Calculated properties

CuCrSe₂ (copper chromium diselenide) [R3m, No. 160], (112̄0) facet, 7.4 Å thin film / DFT-PBEsol / E_surf: 0.57 J/m²
quartz (silica) [P3₁21, No. 152], (0001) facet, 9.1 Å thin film / PBE+D3 / E_surf: 2.54 J/m²; vs experiment: SiO2 (quartz, P3121): mean surface energy = 0.78 J/m² (powder)
C₂MoSi(112̄0) [P6₃mc, No. 186], 6.2 Å thin film / DFT-PBE / E_surf: 1.87 J/m²
ordered Cd₀.₅Hg₀.₅Se(112̄0) [P3m1, No. 156], 4.3 Å thin film / DFT-PBEsol / E_surf: 0.20 J/m²
Ag (silver), (001) facet, 8.1 Å thin film / DFT (LDA) (remark: doubtful: it includes the strain energy of another functional's geometry) / E_surf: 1.28 J/m²; vs experiment: Ag (Fm-3m): mean surface energy = 1.13 J/m² (solid-vapor interface)
PtPdSi [I-4m2], (100) surface, 12.1 Å film / r2SCAN+rVV10 (remark: doubtful: it includes the strain energy of another functional's geometry) / E_surf: 1.62 J/m²
Rb3Bi [P63/mmc], (0001) surface, 17.4 Å film / WC / E_surf: 0.23 J/m²
MgO [Fm-3m], (110) surface, 6.0 Å film / DFT-r2SCAN / E_surf: 2.43 J/m²; vs experiment: MgO (Fm-3m): mean surface energy = 1.04 J/m² (total surface energy, extrapolated to 0 K, heat of solution)
ordered CdS₀.₈Se₀.₂(112̄0) [R3m, No. 160], 8.5 Å thin film / Stillinger-Weber (force field) / E_surf: 0.88 J/m²
SnF₂ (stannous fluoride) [P4₁2₁2, No. 92], (001) facet, 8.5 Å thin film / DFT-PBE / E_surf: 0.03 J/m²
WMo4 [I4/m], (110) surface, 4.9 Å film / DFT-r2SCAN (remark: doubtful: it includes the strain energy of another functional's geometry) / E_surf: 3.35 J/m²
zinc-blende GaP [F-43m], (110) surface, 5.8 Å film / MACE-MPA-0+D3(BJ) (machine-learned potential) / E_surf: 1.01 J/m²; vs experiment: surface energy = 1.5 J/m² (single crystal, (110) face, indentation bend fracture)
CCaFKO₃(112̄0) [P6̄m2, No. 187], 10.3 Å thin film / r2SCAN+D3(BJ)-ATM / E_surf: 0.61 J/m²
PdAs₂ (palladium diarsenide) [C2/c, No. 15], (001) facet, 10.6 Å thin film / DFT (LDA) / E_surf: 1.44 J/m²
ordered Ta₀.₅Nb₀.₅C(112̄0) [R3̄m, No. 166], 6.3 Å thin film / DFT-PBEsol / E_surf: 3.52 J/m²
ZnSe (zinc selenide), (110) facet, 10.1 Å thin film / MACE-MPA-0+D3(BJ) (machine-learned potential) / E_surf: 0.56 J/m²; vs experiment: surface energy = 0.6 J/m² ((110) face, fracture energy, fracture experiments)